amorphous InGaZnO4, O atom (bonded to 1 In, 1 Ga and 1 Zn; to 1 In, 2 Ga and 1 Zn without the defect; 3.60 Å from the defect) at interstitial H (charge -1; as a hydroxyl; nearest metals Ga at 2.5 Å, In at 2.7 Å, In at 2.9 Å, In at 2.9 Å and Zn at 3.0 Å) by HSE06 on r2SCAN geometries (remark: such values missed their lab check; a learned potential made the glass; it may ionize in a larger cell; metals trap two of the electrons, and in HSE06 such forms are almost never as stable as charge +1; includes a lasting rearrangement of the glass) → C_Q(¹⁷O) 4.37 MHz